CuMoFr2I6 [Fm-3m, cubic] by r²SCAN (remark: not the ground state) -> atomic volume 38 Å³ per atom
TaZrSi [I4/mmm, tetragonal] by optB86b-vdW -> DOS near E_F (about ±0.2 eV) 0.512 states/eV per atom, total energy with respect to the P4/nmm structure -7.65 meV atom⁻¹
Al5N2As3 [R3m] by r2SCAN+SOC -> DOS near E_F (about ±0.2 eV) 0.053 states/eV per atom
MoAs2 [C2/m], +1.5% uniaxial strain along [001] by GGA-PBEsol -> lowest zone-center optical phonon frequency (negative if imaginary) 135.3 cm⁻¹
Mg2C3 [C2/m] by optPBE-vdW -> ΔH_f 0.0 eV/atom [experiment: Mg2C3 (Pnnm): formation enthalpy 79.5 kJ/mol (298 K)]
GeSi5N8 [F-43m, cubic], -0.8% uniaxial strain along [111] by HSE -> computed E_g 4.8 eV
NbCr2 [Fd-3m], on the lattice of VCr2 by GGA-PBEsol -> computed E_g 0.0 eV
Mo5TiGe2 [P-4m2, tetragonal] by GGA-PBEsol -> bulk modulus B 238 GPa
Cd2SrBaO2S2 [P3m1, trigonal] by GGA-PBEsol -> low-frequency dielectric constant 11
Ti5Zr [P-62m] by optB88-vdW -> DOS near E_F (about ±0.2 eV) 1.200 states/eV per atom
ZrRuRh2B [P4/mmm] by r²SCAN -> atomic volume 14 Å³ per atom
Y2TeS [R3m, rhombohedral] by GGA-PBEsol -> elastic stiffness c33 146.8 GPa, elastic stiffness c44 69.50 GPa, isotropic Poisson ratio (VRH) 0.250, longitudinal sound speed in the polycrystalline material 5.068 km/s, polycrystalline transverse sound velocity 2.926 km/s, Debye temperature from elastic wave velocities 335.5 K
In3AgP2Se2 [P-4m2, tetragonal] by HSEsol -> computed E_g 0.8 eV
ZrRhBi [F-43m], +1% biaxial strain in the (001) plane by HSE -> computed E_g 1.3 eV
Zn5Hf [Cmmm, orthorhombic] by PBEsol+SOC -> DOS near E_F (about ±0.2 eV) 0.349 states/eV per atom
Al3P2As [P3m1], +2.25% biaxial strain in the (0001) plane, other dimensions held by PET-OMat-S (machine-learned potential) -> strain energy 12.45 meV atom⁻¹, mean in-plane stress (negative in compression) 3.890 GPa